PBEsol+DMFT at 600 K with a fixed double counting, paramagnetic predicts that trigonal ScFe3Li2Te6 [P-31m, No. 162] (double counting: fixed, bands: pbesol, kelvin: 600) has a theoretical paramagnetic-phase band gap from dynamical mean-field theory of 0.0 eV, a maximum persistent local moment μ_loc (one Cartesian component, paramagnetic DMFT) of 2.93 μB and a maximum root-mean-square z component of the instantaneous local moment in DMFT of 3.05 μB.
r2SCAN+U gives monoclinic Ti2Ca3O6 [C2/m, No. 12] a calculated density of 3.68 g/cm^3 and a decomposition energy ΔEd (compound minus competing phases) of 156 meV per atom.
r2SCAN+rVV10 predicts that a (110)-oriented surface of tetragonal BeCu3Te4 [I-42m, No. 121] has a surface energy per unit area of 0.53 J m-2.
DFT (r2SCAN) predicts that monoclinic Al3B2 [C2/m, No. 12] has a formation energy from the elements of 0.00 eV/atom.
r2SCAN+rVV10 predicts that trigonal In13P11S3 [P3, No. 143] has an elastic shear modulus of 28 GPa and an E of 72 GPa.
DFT (r2SCAN) gives rhombohedral GaZn3CuNi4Ta [R3m, No. 160] a K0 of 173 GPa.
G0W0 with spin-orbit coupling gives monoclinic Sn4Se7 [C2, No. 5] a theoretical electronic band gap of 0.98 eV.
PBEsol+DMFT at 600 K with a fixed double counting, paramagnetic predicts that tetragonal Fe8La2Sr2Ge3Si5 [P4mm, No. 99] (double counting: fixed, bands: pbesol, kelvin: 600) has a theoretical paramagnetic-phase band gap from dynamical mean-field theory of 0.0 eV, a ratio of the DMFT effective mass to the band mass of 2.61, a Sommerfeld coefficient γ per formula unit from DMFT of 199.5 mJ/(mol K²), a maximum persistent local moment μ_loc (one Cartesian component, paramagnetic DMFT) of 1.33 μB and a maximum root-mean-square z component of the instantaneous local moment in DMFT of 2.14 μB.
DFT (r2SCAN) gives orthorhombic cobalt monogermanide [Pnma, No. 62] a largest local moment of 1.03 μB, a magnetic polarization J of 0.00 T and an energy gain of the FM state over the most stable alternative spin configuration of -55.2 meV per magnetic atom.
a learned potential, on a structure that the potential relaxed and DFT didn't gives orthorhombic TlNiCoLu [Pmma, No. 51] an equilibrium volume V0 from ML force field relaxation only (no DFT relaxation) of 17.16 Å³ per atom, a formation energy from a machine-learning potential on its own relaxed structure without DFT relaxation of -0.238 eV/atom and a ML-potential decomposition energy (negative if stable, structure relaxed by the potential and not by DFT) of 90 meV per atom.
r2SCAN+U predicts that tetragonal Ti2La2O3Te2 [I4/mmm, No. 139] has a calculated density of 6.17 g/cm^3.
DFT (r2SCAN) predicts that the (110) surface of ZrNb3Mn4Si4 [Pm] has a surface energy per unit area of 2.38 J m-2.
DFT (r2SCAN) gives rhombohedral TaHf3Sb4 [R3, No. 146] a formation energy from the elements of -0.46 eV/atom.
r2SCAN+rVV10 gives Rh3As13 [R-3] (no spin) a calculated density of 6.67 g/cm^3 and a cohesive energy Ec of 3.85 eV/atom.
DFT (r2SCAN) predicts that a (11-20)-oriented surface of LiNbO3-type zinc metastannate [R3c, No. 161] has a surface energy per unit area of 1.57 J m-2.
r2SCAN+rVV10 gives trigonal MnTiSc3P5 [P3m1, No. 156] a calculated density of 3.79 g/cm^3, a decomposition energy ΔEd (compound minus competing phases) of 50 meV per atom, a cohesive energy Ec of 5.24 eV/atom and a total DOS at the Fermi energy of 0.36 per eV per atom.
r2SCAN+U predicts that triclinic MnCu5O4 [P-1, No. 2] has a formation energy from the elements of -0.88 eV/atom.
r2SCAN+U predicts that tetragonal Mn2CoZnMgLiO8 [P43, No. 78] has a formation energy from the elements of -2.00 eV/atom.
r2SCAN+rVV10 gives Tm2GeTe4 [C2/m] a formation energy from the elements of -1.13 eV/atom.
DFT (r2SCAN) predicts that orthorhombic CuIrSi2 [Pmn21, No. 31] has a magnetization M of 0.00 μB/atom.
DFT (r2SCAN) gives a (100)-oriented surface of monoclinic MoMg3N4 [C2, No. 5] an E_vac − E_VBM of 4.80 eV.
DFT (r2SCAN) gives monoclinic Ag2Zn2O5 [C2, No. 5] a formation energy from the elements of -0.72 eV/atom.
HSE06 fit to orders predicts that alpha-iron(III) oxide [R-3c, No. 167] (transition: Néel) has a mean-field T_N from exchange constants fitted to magnetic orderings in HSE06 of 986 K, a paramagnetic Curie temperature θp by energy-mapping analysis with HSE06 of -930 K, a width of the magnon spectrum from mapping HSE06 energies of magnetic orders onto a spin model of 108 meV and a magnon velocity from HSE06 energy mapping of 31.7 km s⁻¹. In the lab, it shows a Curie-Weiss temperature of -2000 K (hematite).
r2SCAN+rVV10 gives orthorhombic MnCuOSe [Pmmn, No. 59] (remark: the magnetic order is undecided) a magnetization M of 0.00 μB/atom.
r2SCAN+rVV10 gives monoclinic gold(III) selenide [P21/m, No. 11] (nonmagnetic calculation) a formation energy from the elements of -0.05 eV/atom.
DFT (r2SCAN) predicts that tetragonal K2IF [P4/nmm, No. 129] has a magnetization M of 0.00 μB/atom.
r2SCAN+U gives ZnNi2GeO5 [P63/mmc] a formation energy from the elements of -1.41 eV/atom.
r2SCAN+rVV10 gives monoclinic Mg2OCN2 [C2/m, No. 12] a calculated density of 2.89 g/cm^3 and a cohesive energy Ec of 5.46 eV/atom.
r2SCAN+rVV10 predicts that orthorhombic Ru2TiP3 [Pnma, No. 62] has an atomic volume of 14.2 Å³ per atom.
r2SCAN+rVV10 predicts that a (110)-oriented surface of cubic LiIn4GeBi3 [P-43m, No. 215] has a surface energy per unit area of 0.59 J m-2.
DFT (r2SCAN) gives monoclinic Mo3B4O15 [Pm, No. 6] an elastic shear modulus of 28 GPa and an E of 63 GPa.
r2SCAN+rVV10 predicts that triclinic ErH6B [P-1, No. 2] has a formation energy from the elements of -0.42 eV/atom.